Simulation summary

Pt4S4TeSe3, two-dimensional crystal by HSE03 → theoretical widest gap near the Fermi level 1.816 eV, theoretical gap between filled and empty levels 1.816 eV